First-principles data

Crystal  Symmetry  Functional  Remark  ΔH_mix relative to Pt2Si (I4/mmm) and Ni2Si (I4/mmm) [meV atom⁻¹]
Ni7PtSi4  I-42m  PET-OMat-S (machine-learned potential)  doubtful  0.337